rev-vdW-DF2 predicts that an ordered monolayer of the thiol C10H5F17S (R-SH → RS* + ½ H2, R = 1H,1H,2H,2H-perfluorodecyl) on (100) face of bare copper (molecular coverage 2.63 nm⁻², 1 per periodic cell) (remark: not checked against measurements) has a work function of the uncoated surface of 4.81 eV.